Simulation summary

According to r2SCAN-D4//ωB97X-D3(BJ), the gas-phase dissociative ionization e⁻ + ZnEtF → ZnEt⁺ + F + 2 e⁻ (remark: not checked against measurements) has a thermochemical threshold E$_{th}$(0 K) of 12.53 eV.

According to CCSD(T)//ωB97X-D3(BJ), the gas-phase DEA pathway from Os(OH)$_{3}$ to the fragment anion OH⁻ and its neutral counterpart Os(OH)$_{2}$ (remark: not checked against measurements; includes a large, rough spin-orbit shift; a ground state's spin is unsure) has a thermochemical threshold E$_{th}$(0 K) of 1.67 eV.

At the r2SCAN-D4//ωB97X-D3(BJ) level, electron-impact cracking of MoO$_{2}$Cl$_{2}$ gas to MoOCl$_{2}$⁺ + O + 2e⁻ (remark: not checked against measurements) shows a thermochemical threshold E$_{th}$(0 K) of 15.37 eV.

At the PBE0-D3(BJ)//ωB97X-D3(BJ) level, the gas-phase dissociative ionization e⁻ + Zn(OH)(Me-amd) → Zn(OH)⁺ + Me-amd + 2 e⁻ (Me-amd: N,N'-dimethylacetamidinato) (remark: not checked against measurements) shows a thermochemical threshold E$_{th}$(0 K) of 12.22 eV.

According to ωB97M-V//ωB97X-D3(BJ), the gas-phase ion-pair formation e⁻ + Zr(OMe)4(CO) → Zr(OMe)3(CO)⁺ + OCH3⁻ + e⁻ (remark: not checked against measurements) has a thermochemical threshold E$_{th}$(0 K) of 8.39 eV.

According to B2GP-PLYP-D3(BJ)//ωB97X-D3(BJ), the dipolar dissociation (DD) channel e⁻ + AlH$_{3}$(PH$_{3}$) → H⁻ + [AlH$_{2}$(PH$_{3}$)]⁺ + e⁻ (gas phase) (remark: not checked against measurements) has a thermochemical threshold E$_{th}$(0 K) of 8.83 eV.

According to ωB97M-V//ωB97X-D3(BJ), the gas-phase dissociative electron attachment e⁻ + AlMe2(OPh) → AlMe2⁻ + OPh (remark: not checked against measurements) has a thermochemical threshold E$_{th}$(0 K) of 3.51 eV.

According to PBE0-D3(BJ)//ωB97X-D3(BJ), the gas-phase dissociative electron attachment e⁻ + Sn(tBu)(NMe2)2 → Sn(tBu)(NMe2) + NMe2⁻ (remark: not checked against measurements) has a thermochemical threshold E$_{th}$(0 K) of 0.78 eV.

At the CCSD(T)//ωB97X-D3(BJ) level, the gas-phase dissociative electron attachment e⁻ + MgMe2 → MgMe⁻ + CH3 (remark: not checked against measurements) shows a thermochemical threshold E$_{th}$(0 K) of 1.81 eV.

At the CCSD(T)//ωB97X-D3(BJ) level, the dissociative attachment process e + SiH$_{2}$(AsH$_{3}$) → H + SiH(AsH$_{3}$)⁻ in the gas phase (remark: not checked against measurements; a ground state's spin is unsure) shows a thermochemical threshold E$_{th}$(0 K) of 2.46 eV.

According to B2GP-PLYP-D3(BJ)//ωB97X-D3(BJ), the gas-phase ion-pair formation e⁻ + thiophene → C4H3S⁺ (SMILES [c]1ccsc1) + H⁻ + e⁻ (remark: not checked against measurements; a ground state's spin is unsure) has a thermochemical threshold E$_{th}$(0 K) of 13.04 eV.

According to r2SCAN-D4//ωB97X-D3(BJ), the gas-phase dissociative ionization e⁻ + HfCpBr → HfBr + Cp⁺ + 2 e⁻ (remark: not checked against measurements; a ground state's spin is unsure) has a thermochemical threshold E$_{th}$(0 K) of 12.96 eV.

At the B2GP-PLYP-D3(BJ)//ωB97X-D3(BJ) level, the dipolar dissociation (DD) channel e⁻ + SiH$_{2}$Cl$_{2}$ → H⁻ + [SiHCl$_{2}$]⁺ + e⁻ (gas phase) (remark: not checked against measurements) shows a thermochemical threshold E$_{th}$(0 K) of 11.05 eV.

According to B2GP-PLYP-D3(BJ)//ωB97X-D3(BJ), the gas-phase dissociative ionization e⁻ + AlMe2(hfac) → AlMe(hfac)⁺ + CH3 + 2 e⁻ (hfac: hexafluoroacetylacetonato) (remark: not checked against measurements) has a thermochemical threshold E$_{th}$(0 K) of 9.48 eV.

According to CCSD(T)//ωB97X-D3(BJ), the gas-phase dissociative electron attachment e⁻ + GeH2Ph → GeH2⁻ + Ph (remark: not checked against measurements) has a thermochemical threshold E$_{th}$(0 K) of 1.61 eV.

According to CCSD(T)//ωB97X-D3(BJ), the gas-phase ion-pair formation e⁻ + InH3(NCMe) → InH2(NCMe)⁺ + H⁻ + e⁻ (NCMe: acetonitrile) (remark: not checked against measurements) has a thermochemical threshold E$_{th}$(0 K) of 7.79 eV.

At the ωB97M-V//ωB97X-D3(BJ) level, the gas-phase dissociative ionization e⁻ + ZrF2(NMe2) → ZrF(NMe2)⁺ + F + 2 e⁻ (remark: not checked against measurements) shows a thermochemical threshold E$_{th}$(0 K) of 13.06 eV.

According to CCSD(T)//ωB97X-D3(BJ), the dipolar dissociation (DD) channel e⁻ + FeH(CO)$_{2}$ → H⁻ + [Fe(CO)$_{2}$]⁺ + e⁻ (gas phase) (remark: not checked against measurements; a ground state's spin is unsure) has a thermochemical threshold E$_{th}$(0 K) of 8.15 eV.

According to B2GP-PLYP-D3(BJ)//ωB97X-D3(BJ), the gas-phase ion-pair formation e⁻ + SbEtCl2 → SbCl2⁻ + C2H5⁺ + e⁻ (remark: not checked against measurements; a ground state's spin is unsure) has a thermochemical threshold E$_{th}$(0 K) of 8.64 eV.

According to r2SCAN-D4//ωB97X-D3(BJ), the gas-phase ion-pair formation e⁻ + Si(CH2tBu)F3 → SiF3⁻ + CH2tBu⁺ (rearranged) + e⁻ (remark: not checked against measurements) has a thermochemical threshold E$_{th}$(0 K) of 8.21 eV.

According to CCSD(T)//ωB97X-D3(BJ), the dissociative attachment process e + WOS → S + WO⁻ in the gas phase (remark: not checked against measurements; some of this molecule's thresholds have a large triples correction; a ground state's spin is unsure) has a thermochemical threshold E$_{th}$(0 K) of 3.76 eV.

According to r2SCAN-D4//ωB97X-D3(BJ), the dipolar dissociation (DD) channel e⁻ + TaCl$_{4}$(NC$_{4}$H$_{8}$) → Cl⁻ + [TaCl$_{3}$(NC$_{4}$H$_{8}$)]⁺ + e⁻ (gas phase) (ligand: pyrrolidino) (remark: not checked against measurements) has a thermochemical threshold E$_{th}$(0 K) of 6.57 eV.

At the B2GP-PLYP-D3(BJ)//ωB97X-D3(BJ) level, the reaction IrOCl4(g) + e⁻ → IrCl4(g) + O⁻(g) (remark: not checked against measurements) shows a thermochemical threshold E$_{th}$(0 K) of 1.90 eV.

At the PBE0-D3(BJ)//ωB97X-D3(BJ) level, Mo(CO)3(PF3)⁻ formation through loss of neutral CO in DEA to gaseous Mo(CO)4(PF3) (remark: not checked against measurements) shows a thermochemical threshold E$_{th}$(0 K) of -0.13 eV.

According to r2SCAN-D4//ωB97X-D3(BJ), the appearance of H⁺ from gaseous VH$_{3}$ under electron impact (co-products: VH$_{2}$ + 2 e⁻) (remark: not checked against measurements) has a thermochemical threshold E$_{th}$(0 K) of 15.91 eV.

At the CCSD(T)//ωB97X-D3(BJ) level, electron-impact dissociative attachment of CoF(OH) gas forming Co(OH) and F⁻ (remark: not checked against measurements) shows a thermochemical threshold E$_{th}$(0 K) of 2.15 eV.

According to ωB97M-V//ωB97X-D3(BJ), the gas-phase ion-pair formation e⁻ + GeH3(iPr) → GeH3⁻ + iPr⁺ + e⁻ (remark: not checked against measurements) has a thermochemical threshold E$_{th}$(0 K) of 8.61 eV.

At the ωB97M-V//ωB97X-D3(BJ) level, the gas-phase dissociative ionization e⁻ + HfCpH2 → HfH2 + Cp⁺ + 2 e⁻ (remark: not checked against measurements; spin-contaminated) shows a thermochemical threshold E$_{th}$(0 K) of 13.07 eV.

At the CCSD(T)//ωB97X-D3(BJ) level, electron-impact cracking of AlFBr$_{2}$ gas to AlFBr⁺ + Br + 2e⁻ (remark: not checked against measurements) shows a thermochemical threshold E$_{th}$(0 K) of 12.25 eV.

At the r2SCAN-D4//ωB97X-D3(BJ) level, the gas-phase DEA reaction e⁻ + CBr → C⁻ + Br (remark: not checked against measurements) shows a thermochemical threshold E$_{th}$(0 K) of 2.11 eV.

According to r2SCAN-D4//ωB97X-D3(BJ), the gas-phase dissociative electron attachment e⁻ + BMe2(OMe) → BMe(OMe)⁻ + CH3 (remark: not checked against measurements) has a thermochemical threshold E$_{th}$(0 K) of 4.05 eV.

According to ωB97M-V//ωB97X-D3(BJ), the fragmentation of an isolated ZnCl(NSi$_{2}$H$_{6}$) molecule into ZnCl⁻ and NSi$_{2}$H$_{6}$ upon electron attachment (remark: not checked against measurements) has a thermochemical threshold E$_{th}$(0 K) of 1.70 eV.